1. gamma-Cu9Al4, neutral Cu vacancy (site 4 of 6), supercell of 52 atoms: HSE DOS near EF (about ±0.4 eV) 0.164 states/eV per atom
2. CoNi4 [C2/m]: GGA-PBEsol DOS near EF (about ±0.4 eV) 1.357 states/eV per atom, near-EF spin polarization -64.43 %, maximum spin magnetic moment on a single atom 1.656 μ_B
3. S3 Se1 Sn4 Te4 [No. 156], Bi on the Sn site (site 1 of 4), 1-in-12 replacement: optB86b-vdW DOS near EF (about ±0.4 eV) 0.368 states/eV per atom
4. La2PtCuGe4 [C2], Zr substituting for La (next to 4 Cu, 10 Ge and 1 Pt), 1 in 8: SOGGA DOS near EF (about ±0.4 eV) 0.356 states/eV per atom